Calculated properties

Crystal  Method  First-electron relaxation energy [eV]  BE [eV]
fourfold vacancy in polar HfO2 at Δμ(O) = −4.15 eV  VASP (PBEsol, Makov-Payne)  1.15  0.000